| Compound | Space group | System | Functional | Remark | Result |
|---|---|---|---|---|---|
| otherwise clean Si (001)-2×1 surface with −3.0% in-plane lattice strain | - | reaction BH2* → BH* + H* (decomposition of an adsorbed fragment; the group's H moves to a surface Si atom that is three or more bonds from its site, and its B atom bonds to a surface Si atom that is two bonds from its site) at the two atoms of one dimer (Si-BH2 and Si-H), 2.22 nm² cell | r2SCAN+rVV10 | the surface rearranged as it relaxed | R(H-Si) in the transition-state geometry, new bond 1.65 Å; R(B-Si) in the transition-state geometry, new bond 3.56 Å; TS bond length of the B–H bond that is cleaved 1.91 Å; lower bound on the imaginary mode frequency at the first-order saddle point 724 cm-1 |
| solid W(C3H6N2)(CO)5 (C3H6N2 has SMILES [C-]1=[NH+]CCN1) | - | molecular crystal, space group P-1, 2 formula units per primitive cell | rev-vdW-DF2 | this method missed its lab check on differences between like compounds; this functional's sublimation energies depend on the pseudopotentials | electronic energy change on sublimation (no vibrational terms) 120.6 kJ mol⁻¹; enthalpy of sublimation at 298 K 114.6 kJ mol⁻¹; negative of the intermolecular contribution to the lattice energy (−U_inter) 126.6 kJ mol⁻¹; negative of the monomer deformation energy in the crystal (−E_def) -6.0 kJ mol⁻¹ |
| SiC | P63mc | Al_Si at the C-core 30° Shockley partial in the basal plane, 4H polytype, Burgers vector 1/3⟨1-100⟩, line along ⟨11-20⟩, glide plane (0001), core structure: glide set, with its core atoms paired along the line, one defect per 12.3 Å of line | r2SCAN | - | dNN(Al), bulk, q = -1 1.97 Å; Lowdin charge of Al, bulk defect in charge state -1 0.83 e |
| gaseous MoF5(OH)⁻ | - | doublet, anion of: pentafluoro(hydroxo)molybdenum | ωB97X-D3(BJ) | - | maximum Hirshfeld net spin (α − β) at any one fluorine centre 0.06; spin population (Hirshfeld) of the hydroxido ligand 0.04 |